When Mo₄W₂Si₃ (molybdenum tungsten silicide) (space group C2) is calculated with TPSS (remark: doubtful: it includes the strain energy of another functional's geometry), the energy of mixing from W2Si and Mo2Si in the P-31m structure is -6.221 meV/atom.